Computed values

At the r2SCAN on HSE06 geometries level, a substitutional Pt impurity at the In site (PtIn) in zinc-blende InP (charge +1, spin 1, about Cs symmetry, nucleus: P with 1 Pt at 2.32 Å and 3 In at 2.61 to 2.64 Å, 2.32 Å from the atom with the most spin) (remark: the ground state is unsure; rough, as it's sensitive to the k-mesh; the isotropic part lacks core polarization) shows an A_iso(³¹P) of 23.4 MHz and a ³¹P anisotropic hyperfine coupling constant b (A∥ = a + 2b) of -8.82 MHz.
According to PBEsol on HSE06 geometries, a Te–vacancy defect pair (TeP–VGa) in zinc-blende GaP in F-43m, no. 216 (charge -1, spin 1/2, about Cs symmetry, nucleus: P with 3 Ga at 2.31 to 2.33 Å, 3.73 Å from the atom with the most spin, mean of 2 alike) (remark: the isotropic part lacks core polarization; in a test radical the isotropic part was over 25% off the all-electron value) has an A_iso(³¹P) of 73.2 MHz and a ³¹P anisotropic hyperfine coupling constant b (A∥ = a + 2b) of 16.9 MHz.